Computed values

Compound	System	Method	Remark	Half the slab's total excess 2D stress along the 6.79 Å lattice vector (tensile positive) [N/m]	Half the slab's total excess 2D stress perpendicular to the 6.79 Å lattice vector (tensile positive) [N/m]	per-face excess shear stress magnitude along the 6.79 Å cell vector [N/m]
5-cation-layer free-standing (111) slab of cubic P-43m ZrO2	at -6% biaxial strain, bare, held to its symmetry	r2SCAN+rVV10	not checked against measurements; includes the effect of the field from its faces' net charge; keeps its phase only while its symmetry is held	2.41	2.39	0.02